Calculations on the gas-phase reaction GeEtCl3 → GeCl3 + Et with a collision-limit estimate on CCSD(T)//PBE0-D3(BJ) (remark: not checked against measurements) yield a log10 of the upper limit to the high-pressure-limit rate constant (s⁻¹) at 200 °C of -16.4, a log10 of the upper limit to the high-pressure-limit rate constant (s⁻¹) at 300 °C of -10.1 and a log10 of the upper limit to the high-pressure-limit rate constant (s⁻¹) at 400 °C of -5.7.
With a collision-limit estimate on ωB97M(2)//PBE0-D3(BJ), we obtain for the gas-phase reaction BiBr3 → BiBr2 + Br (remark: not checked against measurements) a log10 of the upper limit to the high-pressure-limit rate constant (s⁻¹) at 200 °C of -9.9, a log10 of the upper limit to the high-pressure-limit rate constant (s⁻¹) at 300 °C of -5.2 and a log10 of the upper limit to the high-pressure-limit rate constant (s⁻¹) at 400 °C of -1.9.
With a collision-limit estimate on PBE0-D3(BJ), we obtain for the gas-phase reaction InMe2(dmae) → InMe2 + dmae (dmae: 2-dimethylaminoethoxo) (remark: not checked against measurements) a log10 of the upper limit to the high-pressure-limit rate constant (s⁻¹) at 200 °C of -19.6, a log10 of the upper limit to the high-pressure-limit rate constant (s⁻¹) at 300 °C of -12.6 and a log10 of the upper limit to the high-pressure-limit rate constant (s⁻¹) at 400 °C of -7.7.
With a collision-limit estimate on ωB97M(2)//PBE0-D3(BJ), we obtain for the gas-phase reaction ZrCl4(NH2Me) → ZrCl4 + MeNH2 (remark: not checked against measurements) a log10 of the upper limit to the high-pressure-limit rate constant (s⁻¹) at 200 °C of 5.9, a log10 of the upper limit to the high-pressure-limit rate constant (s⁻¹) at 300 °C of 7.9 and a log10 of the upper limit to the high-pressure-limit rate constant (s⁻¹) at 400 °C of 9.4.
Calculations on the gas-phase reaction Zn(NEtMe)2 → Zn(NEtMe) + NEtMe with a collision-limit estimate on ωB97M-V//PBE0-D3(BJ) (remark: not checked against measurements) yield a log10 of the upper limit to the high-pressure-limit rate constant (s⁻¹) at 200 °C of -12.5, a log10 of the upper limit to the high-pressure-limit rate constant (s⁻¹) at 300 °C of -6.7 and a log10 of the upper limit to the high-pressure-limit rate constant (s⁻¹) at 400 °C of -2.7.
Calculations on the gas-phase reaction HfCp2(NH2)2 → HfCp2(NH2) + NH2 with a collision-limit estimate on r2SCAN-D4//PBE0-D3(BJ) (remark: not checked against measurements) yield a log10 of the upper limit to the high-pressure-limit rate constant (s⁻¹) at 200 °C of -19.6, a log10 of the upper limit to the high-pressure-limit rate constant (s⁻¹) at 300 °C of -13.1 and a log10 of the upper limit to the high-pressure-limit rate constant (s⁻¹) at 400 °C of -8.6.
Calculations on the gas-phase reaction SiCl → Si + Cl with a collision-limit estimate on PBE0-D3(BJ) (remark: not checked against measurements) yield a log10 of the upper limit to the high-pressure-limit rate constant (s⁻¹) at 200 °C of -32.4, a log10 of the upper limit to the high-pressure-limit rate constant (s⁻¹) at 300 °C of -24.1 and a log10 of the upper limit to the high-pressure-limit rate constant (s⁻¹) at 400 °C of -18.3.
Calculations on the gas-phase reaction GeMe3(NH2) → GeMe2(NH2) + Me with a collision-limit estimate on ωB97M-V//PBE0-D3(BJ) (remark: not checked against measurements) yield a log10 of the upper limit to the high-pressure-limit rate constant (s⁻¹) at 200 °C of -17.6, a log10 of the upper limit to the high-pressure-limit rate constant (s⁻¹) at 300 °C of -11.4 and a log10 of the upper limit to the high-pressure-limit rate constant (s⁻¹) at 400 °C of -7.0.